Q: What does r2SCAN+rVV10 give for Sn$_{3}$MnNa$_{3}$Se$_{8}$ [R$\bar{3}$m]?
A: The D(E$_{F}$) with spin-orbit interaction is 0.27 per eV per atom.

Task: estimate the DFT (r2SCAN) result for intermetallic Hf3TcRu2 [P4/mmm].
Answer: Hf 5d orbital occupancy per atom 2.9, Hf 5d-band center vs. E$_{F}$ (occupied states) -2.40 eV, Tc 4d orbital occupancy per atom 6.3, Tc 4d-band center vs. E$_{F}$ (occupied states) -1.69 eV, Ru 4d orbital occupancy per atom 7.4 and Ru 4d-band center vs. E$_{F}$ (occupied states) -2.40 eV

Task: estimate the DFT (r2SCAN) result for KZnBP2O8 [C2/c].
Answer: shear elastic modulus 22.7 GPa, Young's modulus E 57.7 GPa, Poisson's ratio ν 0.27, density ρ 2.99 g/cm³, bulk modulus under hydrostatic loading 38.4 GPa and universal anisotropy index A^U 1.4
When KZnBP2O8 (monoclinic) is measured, the density is 2.991 g/cm³ (single crystal, calculated from X-ray cell).

Task: estimate the hybrid DFT (HSE06) result for TiTa3S6 [P6322].
Answer: maximum absolute local magnetic moment on Ti (atomic-sphere integration) 0.82 μ_B

Task: estimate the r2SCAN+U result for WZrO$_{4}$ [I4$_{1}$/amd].
Answer: electron band mass 1.30 mₑ

Q: What does r2SCAN+rVV10 give for C$_{14}$H$_{6}$Ag$_{2}$N$_{2}$O$_{10}$U [P$\bar{1}$]?
A: The EFG tensor eigenvalue V$_{zz}$ for U is 101 ×10²¹ V/m² and the asymmetry parameter of the electric field gradient at U is 0.13.

Task: estimate the r2SCAN+rVV10 result for PdTa$_{2}$Se$_{4}$S$_{2}$ [C2/m].
Answer: average QTAIM atomic volume of Pd 17.9 Å³, average QTAIM atomic volume of Ta 12.6 Å³, average QTAIM atomic volume of Se 25.4 Å³ and average QTAIM atomic volume of S 23.2 Å³

Q: What does r2SCAN+U give for LaBiMn2O6 [Pmc21]?
A: The hole mass along the b-axis is 1.9 mₑ, the c-axis hole effective mass is 2.1 mₑ and the effective hole mass parallel to a is 2.2 mₑ.

Q: What does DFT (r2SCAN) give for Al$_{3}$Ni$_{4}$Si [R3]?
A: The interband ε$_{2}$ at 0.5 eV is 5.4, the interband ε$_{2}$ at 0.75 eV is 11, the interband ε$_{2}$ at 1 eV is 29, the interband ε$_{2}$ at 1.25 eV is 28, the interband ε$_{2}$ at 1.5 eV is 21 and the interband ε$_{2}$ at 2 eV is 16.

Task: estimate the r2SCAN shifted to the HSE06 gap result for Fr$_{3}$CmSb$_{2}$O$_{6}$ [P$\bar{3}$m1].
Answer: threshold energy for direct absorption of 1 per micrometer 3.73 eV, computed onset energy in excess of the band gap E$_{g}$ 0.13 eV, threshold energy for direct absorption of 10 per micrometer 4.10 eV, absorption coefficient at 589 nm from direct transitions 0.00 per μm and maximum theoretical PV efficiency for a 0.5-micrometer-thick absorber (direct absorption only) 0.4 %

Task: estimate the DFT (r2SCAN) result for rhombohedral Fe$_{17}$Y$_{2}$.
Answer: yttrium site moment -0.39 μ_B

Q: What does DFT (r2SCAN) give for Ag$_{4}$Mg$_{5}$Ba$_{2}$ [Fmmm]?
A: The lightness (L*) is 86, the CIELAB a* is 1, the b* (CIELAB color) is 3 and the CIE 1976 a,b chroma is 3.

Task: estimate the DFT (r2SCAN) result for GaCa$_{2}$N [P2$_{1}$/m].
Answer: lightness (L*) 65, CIELAB a* -1, b* (CIELAB color) 0.00 and CIE 1976 a,b chroma 1

Q: What does DFT (r2SCAN) give for Y2Ru [I4/mcm]?
A: The unscreened free-electron (Drude) plasma energy is 3.36 eV, the smallest principal Drude plasma energy ħω_p is 3.17 eV, the lowest plasmon energy is 11.59 eV, the percentage of solar radiation absorbed by an opaque slab is 43 %, the luminous transmittance of a 10 nm thick film is 22 % and the hyperbolic bandwidth is 0.00 eV.

Task: estimate the DFT (r2SCAN) result for Ga$_{3}$Ni$_{2}$Y$_{2}$ [C2/m].
Answer: elastic constant C$_{44}$ 71.3 GPa, elastic constant C$_{55}$ 52.5 GPa, elastic constant C$_{66}$ 39.0 GPa, elastic constant C$_{15}$ 1.5 GPa, elastic constant C$_{25}$ -12.9 GPa and elastic constant C$_{35}$ 22.3 GPa

Q: What does DFT (r2SCAN) give for AlGaAg$_{2}$Sr [P4/nmm]?
A: The interband ε$_{2}$ at 3 eV is 3.5 and the interband ε$_{2}$ at 5 eV is 4.2.

Q: What does r2SCAN shifted to the HSE06 gap give for Nd5Tc2O12 [C2/m]?
A: The refractive index extrapolated to infinite wavelength is 2.47, the electronic contribution to the dielectric constant is 6.12, the refractive index at 589 nm is 2.20, the optical birefringence (λ → ∞) is 0.770, the Δn(589 nm) is 0.298 and the threshold energy for direct absorption of 1 per micrometer is 1.24 eV.

Q: What does hybrid DFT (HSE06) give for C$_{8}$H$_{4}$Cl$_{2}$N$_{2}$ [C2/c]?
A: The computed E$_{gap}$ is 3.40 eV.

Task: estimate the DFT (r2SCAN) result for SrSO4 [I41/a].
Answer: elastic constant C$_{16}$ -23.1 GPa

Q: What does DFT (r2SCAN) give for HfCuZn [P-6m2] (remark: metallic, and in good metals electrons carry most of the heat)?
A: The electronic thermal conductivity at 300 K from the Wiedemann–Franz law (PBEsol) is 22 W/mK, the ratio of bulk to shear moduli (K/G) is 2.51, the longitudinal elastic wave velocity (v$_{l}$) is 4.21 km s⁻¹, the v$_{t}$ is 2.15 km s⁻¹, the average sound velocity is 2.41 km s⁻¹, the Debye temperature is 286 K and the theoretical minimum κ$_{L}$ is 0.76 W/mK.

Task: estimate the DFT (r2SCAN) result for Ba2AcNpN4 [P2/m].
Answer: neptunium site moment 1.68 μ_B

Q: What does DFT (r2SCAN) give for ZnHf$_{2}$C [R3m]?
A: The enthalpy of formation is -0.58 eV per atom.

Q: What does DFT (r2SCAN) give for GaInMg$_{3}$ [P2$_{1}$/m]?
A: The reflectance (λ = 450 nm) is 86 %, the reflectance (λ = 550 nm) is 85 %, the reflectance (λ = 633 nm) is 83 % and the reflectance (λ = 650 nm) is 84 %.

Task: estimate the r2SCAN+rVV10 result for GaNH$_{3}$F$_{3}$ [Aem2].
Answer: H 1s orbital occupancy per atom 0.4, occupied H 1s band center relative to the valence band maximum -4.61 eV, F 2p orbital occupancy per atom 5.6 and occupied F 2p band center relative to the valence band maximum -1.62 eV

Q: What does DFT (r2SCAN) give for Hf$_{4}$GeC$_{2}$As [P$\bar{6}$m2]?
A: The unscreened free-electron (Drude) plasma energy is 3.64 eV, the smallest principal Drude plasma energy ħω_p is 2.19 eV, the lowest plasmon energy is 20.13 eV, the −ε$_{1}$/ε$_{2}$ at 633 nm is 0.07, the percentage of solar radiation absorbed by an opaque slab is 47 % and the luminous transmittance of a 10 nm thick film is 30 %.

Q: What does r2SCAN + spin-orbit coupling give for Na$_{2}$OHF [P2$_{1}$/m]?
A: The valence-band spin splitting is 0.00 meV, the valence-band spin-splitting strength α$_{v}$ is 0.00 eV Å, the energy separation of the spin-split conduction bands is 0.00 meV and the spin-splitting coefficient α$_{CB}$ is 0.00 eV Å.

Task: estimate the r2SCAN + spin-orbit coupling result for Ag$_{5}$PO$_{4}$Se [P4/nmm].
Answer: valence-band spin splitting 0.00 meV, valence-band spin-splitting strength α$_{v}$ 0.00 eV Å, energy separation of the spin-split conduction bands 0.00 meV and spin-splitting coefficient α$_{CB}$ 0.00 eV Å

Q: What does r2SCAN + spin-orbit coupling give for Ni$_{15}$FeSb$_{4}$ [P4/mmm]?
A: The total spin magnetisation (μ₀M_spin) is 0.31 T.

Q: What does DFT (r2SCAN) give for Pt$_{2}$RhMo [Pmm2]?
A: The enthalpy of formation is -0.26 eV per atom.

Q: What does r2SCAN+rVV10 give for Sr3CaTe4 [Cmmm]?
A: The bulk modulus is 38 GPa.

Q: What does r2SCAN+rVV10 give for Sn$_{2}$Ca$_{6}$NCl [Fm$\bar{3}$m]?
A: The Sn 5s orbital occupancy per atom is 1.7, the occupied Sn 5s band center relative to the valence band maximum is -6.81 eV, the Sn 5p orbital occupancy per atom is 4.5, the occupied Sn 5p band center relative to the valence band maximum is -1.49 eV, the N 2p orbital occupancy per atom is 4.9 and the occupied N 2p band center relative to the valence band maximum is -3.27 eV.

Task: estimate the r2SCAN+rVV10 result for vacancy-ordered double perovskite Rb2HfCl6 [Fm-3m].
Answer: E$_{hull}$ 0.0 meV/atom, E$_{coh}$ per atom 4.16 eV per atom, density ρ 3.71 g/cm³ and formation energy E$_{f}$ calculated with spin–orbit coupling (SOC) -2.361 eV per atom